- Fr₂KLuI₆ in Fm3̄m, #225: DFT (LDA) lowest ω_opt(Γ) (< 0 if imaginary) -25.16 cm-1
- Cu₂VTeS₃ in Cm, #8, +0.75% equibiaxial strain in (001): rVV10 lowest ω_opt(Γ) (< 0 if imaginary) 72.46 cm-1